Calculated properties

When a neutral N vacancy (site 1 of 8) in GeSi2N4 (Pm) (28-atom cell, from the pure elements) is calculated with DFT (PBEsol), the energy of formation is 5.27 eV.
When Mg2Cd4ZnHgTe8 (Imm2) is calculated with PET-OMat-S (machine-learned potential), the incompressibility is 35 GPa.
We ran SevenNet-0+D3(BJ) (machine-learned potential) on rhombohedral AlInGa₂O₆ (R3, no. 146) and found that its formation energy from the elements is -2.14 eV atom⁻¹.
We ran SevenNet-0 (machine-learned potential) on trigonal Mn$_3$FeTe$_4$ (P-3m1) (remark: without LO-TO splitting) and found that its highest optical phonon frequency at Γ is 156 cm^-1.